LAK on r2SCAN geometries predicts that an O atom (bonded to 4 In at 2.12 to 2.25 Å) in amorphous In2O3 (defect-free, melt-quenched sample 7) (remark: such values missed their lab check; a learned potential made the glass) has a ¹⁷O NMR quadrupolar coupling parameter C_Q of 1.29 MHz. r2SCAN molecular dynamics gives the recoil ejection of O from the surface of bare bixbyite Y2O3(111) (O recoil perpendicular to and away from the surface, site 1.36 Å below the outermost atom, 4 O–Y surface bonds, cell area 1.94 nm², 0 K) (remark: not checked against measurements) a threshold recoil energy of 10.7 eV and a recoil-threshold to frozen-atom-removal energy ratio of 1.12.